Simulation summary

| Formula | System | Theory | Remark | Result |
|---|---|---|---|---|
| substitutional Ta on the Sc site at the Σ5 (210)[001] symmetric tilt grain boundary in L1₂-ordered Al3Sc | area per solute atom of 1.12 nm² | PBEsol | not checked against measurements | solute segregation energy to the energetically preferred site from a substitutional site in bulk Al3Sc (negative if bound) -0.14 eV |
| Cl_O defect in a-In-Ga-Zn-O with a cation ratio of In:Ga:Zn = 2:1:2 | charge -1, as a chloride ion, with two electrons trapped near it, with Cl bonded to Zn at 2.70 Å, In at 2.75 Å, In at 2.77 Å, In at 2.79 Å | r²SCAN | a learned potential made the glass; the ion has left its site, so it's more like an interstitial near a neutral vacancy | largest harmonic vibrational wavenumber with only the defect atoms free to move 227 cm^-1; Bader charge q_Bader of that Cl -0.70 e |
| α-cristobalite SiO2(101) slab with 4.9 Si-bound CH3 per nm² of surface | Xe atom (in FXe; bonded to F, and to C of the surface) of reacted XeF2 (split into CH3FXe (with CH3 from the slab, with no bond to the surface) and F (on Si)), adsorbed at an areal density of 0.61/nm² | PBEsol ΔSCF on r2SCAN+rVV10 geometries | its lab check passed, but had no case like this; other products may be lower | binding energy Eb of the xenon 3d5/2 level with respect to the vacuum level of the surface without adsorbates (calibrated to one measured line) 676.70 eV |
| O adlayer on the W(110) surface | lateral cell area: 1.14 nm² | optB88-vdW//rev-vdW-DF2 | the surface itself rearranges; lies above a mixture of thinner and denser layers in rev-vdW-DF2; may be far too high, as forms that rebuild the surface were set aside | E_f per adsorbate at 15.8 nm⁻² (average, referenced to O2(g)) -3.75 eV |